| crystal | space group | case | theory | result | experiment |
|---|---|---|---|---|---|
| Ge$_{3}$Si$_{2}$C | #119 | - | LDA | elastic modulus C$_{33}$ 175.6 GPa; elastic modulus C$_{44}$ 78.13 GPa; Hill-averaged Poisson ratio 0.227; empirically estimated Vickers hardness 9.819 GPa; polycrystalline P-wave velocity 6.439 km s⁻¹; polycrystalline transverse sound velocity 3.827 km s⁻¹ | - |
| Sr$_{2}$LaNbO$_{6}$ | #148 | - | PBEsol | elastic modulus C$_{33}$ 181.0 GPa; elastic modulus C$_{44}$ 37.68 GPa; Hill-averaged Poisson ratio 0.332; polycrystalline P-wave velocity 5.809 km s⁻¹; polycrystalline transverse sound velocity 2.911 km s⁻¹; elastic-constant Debye temperature T$_{D}$ 394.4 K | - |
| CsHF2 | R-3m | - | PBEsol | elastic modulus C$_{33}$ 25.15 GPa; elastic modulus C$_{44}$ 1.01 GPa; Hill-averaged Poisson ratio 0.428 | - |
| B2PSb | R3m | - | r2SCAN | elastic modulus C$_{33}$ 327.5 GPa; elastic modulus C$_{44}$ 104.5 GPa; Hill-averaged Poisson ratio 0.155; empirically estimated Vickers hardness 17.37 GPa; polycrystalline P-wave velocity 7.596 km s⁻¹; polycrystalline transverse sound velocity 4.856 km s⁻¹ | - |
| RbLi2F3 | I4/mmm | - | PBEsol | elastic modulus C$_{33}$ 86.74 GPa; elastic modulus C$_{44}$ 18.69 GPa; Hill-averaged Poisson ratio 0.341 | - |
| Zr$_{3}$Ag$_{3}$Cu$_{2}$ | #189 | - | r2SCAN | elastic modulus C$_{33}$ 126.4 GPa; elastic modulus C$_{44}$ 36.34 GPa; Hill-averaged Poisson ratio 0.371; polycrystalline P-wave velocity 4.404 km s⁻¹; polycrystalline transverse sound velocity 1.991 km s⁻¹; elastic-constant Debye temperature T$_{D}$ 254.1 K | - |
| VTiCN | #109 | - | PBEsol | elastic modulus C$_{33}$ 607.1 GPa; elastic modulus C$_{44}$ 178.1 GPa; Hill-averaged Poisson ratio 0.220; polycrystalline P-wave velocity 10.11 km s⁻¹; polycrystalline transverse sound velocity 6.061 km s⁻¹; elastic-constant Debye temperature T$_{D}$ 957.1 K | - |
| RuMo$_{5}$Al$_{2}$ | #115 | - | PBEsol | elastic modulus C$_{33}$ 475.9 GPa; elastic modulus C$_{44}$ 102.6 GPa; Hill-averaged Poisson ratio 0.281; polycrystalline P-wave velocity 6.757 km s⁻¹; polycrystalline transverse sound velocity 3.732 km s⁻¹; elastic-constant Debye temperature T$_{D}$ 505.6 K | - |
| Nb$_{3}$TiMo$_{4}$ | #123 | - | PBEsol | elastic modulus C$_{33}$ 356.7 GPa; elastic modulus C$_{44}$ 47.53 GPa; Hill-averaged Poisson ratio 0.362; polycrystalline P-wave velocity 5.796 km s⁻¹; polycrystalline transverse sound velocity 2.694 km s⁻¹; elastic-constant Debye temperature T$_{D}$ 358.0 K | - |
| LiAgPb2I6 | R3 | - | PBEsol | elastic modulus C$_{33}$ 28.96 GPa; elastic modulus C$_{44}$ 7.44 GPa; Hill-averaged Poisson ratio 0.370; polycrystalline P-wave velocity 2.262 km s⁻¹; polycrystalline transverse sound velocity 1.027 km s⁻¹; elastic-constant Debye temperature T$_{D}$ 104.3 K | - |
| Zr$_{4}$GeC$_{2}$S | #187 | - | PBEsol | elastic modulus C$_{33}$ 296.9 GPa; elastic modulus C$_{44}$ 130.2 GPa; Hill-averaged Poisson ratio 0.233; polycrystalline P-wave velocity 6.860 km s⁻¹; polycrystalline transverse sound velocity 4.049 km s⁻¹; elastic-constant Debye temperature T$_{D}$ 534.5 K | - |
| Hf$_{2}$ZrSe$_{2}$Te$_{4}$ | #156 | - | rVV10 | elastic modulus C$_{33}$ 41.70 GPa; elastic modulus C$_{44}$ 12.26 GPa; Hill-averaged Poisson ratio 0.236 | - |
| Ti3Mo2Ge3C8 | P3m1 | - | PBEsol | elastic modulus C$_{33}$ 355.7 GPa; elastic modulus C$_{44}$ 34.64 GPa; Hill-averaged Poisson ratio 0.347; polycrystalline P-wave velocity 7.082 km s⁻¹; polycrystalline transverse sound velocity 3.424 km s⁻¹; elastic-constant Debye temperature T$_{D}$ 493.8 K | - |
| BaCaLa$_{2}$Au | #123 | - | PBEsol | elastic modulus C$_{33}$ 56.40 GPa; elastic modulus C$_{44}$ 11.96 GPa; Hill-averaged Poisson ratio 0.309; polycrystalline P-wave velocity 3.069 km s⁻¹; polycrystalline transverse sound velocity 1.615 km s⁻¹; elastic-constant Debye temperature T$_{D}$ 156.9 K | - |
| GaAl$_{6}$As$_{5}$Sb$_{2}$ | #160 | - | PBEsol | elastic modulus C$_{33}$ 128.9 GPa; elastic modulus C$_{44}$ 31.24 GPa; Hill-averaged Poisson ratio 0.267; empirically estimated Vickers hardness 5.391 GPa; polycrystalline P-wave velocity 5.227 km s⁻¹; polycrystalline transverse sound velocity 2.949 km s⁻¹ | - |
| In$_{2}$AlN$_{2}$P | #156 | - | PBEsol | elastic modulus C$_{33}$ 212.6 GPa; elastic modulus C$_{44}$ 31.38 GPa; Hill-averaged Poisson ratio 0.337; empirically estimated Vickers hardness 6.103 GPa; polycrystalline P-wave velocity 5.606 km s⁻¹; polycrystalline transverse sound velocity 2.780 km s⁻¹ | - |
| Mg$_{2}$NbPd$_{3}$ | #123 | - | HSE06 | elastic modulus C$_{33}$ 165.6 GPa; elastic modulus C$_{44}$ 79.91 GPa; Hill-averaged Poisson ratio 0.289; polycrystalline P-wave velocity 5.105 km s⁻¹; polycrystalline transverse sound velocity 2.782 km s⁻¹; elastic-constant Debye temperature T$_{D}$ 368.7 K | - |
| Nb$_{5}$VCN$_{5}$ | #156 | - | PBEsol | elastic modulus C$_{33}$ 816.4 GPa; elastic modulus C$_{44}$ 199.4 GPa; Hill-averaged Poisson ratio 0.238; polycrystalline P-wave velocity 8.709 km s⁻¹; polycrystalline transverse sound velocity 5.106 km s⁻¹; elastic-constant Debye temperature T$_{D}$ 772.2 K | - |
| Y$_{2}$ZnNi$_{3}$ | #166 | - | HSE06 | elastic modulus C$_{33}$ 191.0 GPa; elastic modulus C$_{44}$ 20.37 GPa; Hill-averaged Poisson ratio 0.337; polycrystalline P-wave velocity 4.625 km s⁻¹; polycrystalline transverse sound velocity 2.293 km s⁻¹; elastic-constant Debye temperature T$_{D}$ 303.0 K | - |
| Ba$_{3}$GeSn$_{2}$O$_{9}$ | #164 | - | PBEsol | elastic modulus C$_{33}$ 301.4 GPa; elastic modulus C$_{44}$ 97.28 GPa; Hill-averaged Poisson ratio 0.231; polycrystalline P-wave velocity 6.343 km s⁻¹; polycrystalline transverse sound velocity 3.751 km s⁻¹; elastic-constant Debye temperature T$_{D}$ 522.9 K | - |
| CaCu$_{2}$InS$_{4}$ | #121 | - | PBEsol | elastic modulus C$_{33}$ 69.04 GPa; elastic modulus C$_{44}$ 18.87 GPa; Hill-averaged Poisson ratio 0.342; polycrystalline P-wave velocity 4.710 km s⁻¹; polycrystalline transverse sound velocity 2.308 km s⁻¹; elastic-constant Debye temperature T$_{D}$ 288.2 K | - |
| Cs$_{2}$Na$_{2}$OAt$_{2}$ | #139 | - | PBEsol | elastic modulus C$_{33}$ 19.02 GPa; elastic modulus C$_{44}$ 1.11 GPa; Hill-averaged Poisson ratio 0.331 | - |
| chalcopyrite CuGaSe2 | I-42d | at 1 GPa | PBEsol | elastic modulus C$_{33}$ 100.2 GPa; elastic modulus C$_{44}$ 42.16 GPa; Hill-averaged Poisson ratio 0.321; polycrystalline P-wave velocity 4.521 km s⁻¹; polycrystalline transverse sound velocity 2.322 km s⁻¹; elastic-constant Debye temperature T$_{D}$ 279.6 K | CuGaSe2 (chalcopyrite, I-42d) at ambient pressure: Debye temperature 275 K |
| MoPt$_{4}$ | #87 | - | PBEsol | elastic modulus C$_{33}$ 433.3 GPa; elastic modulus C$_{44}$ 162.3 GPa; Hill-averaged Poisson ratio 0.313; polycrystalline P-wave velocity 4.905 km s⁻¹; polycrystalline transverse sound velocity 2.561 km s⁻¹; elastic-constant Debye temperature T$_{D}$ 346.3 K | - |